DFT results

[GGA-PBEsol] PbSnSi in Cm: ⟨d⟩ from the Pb site to its 4 NNs = 2.834 Å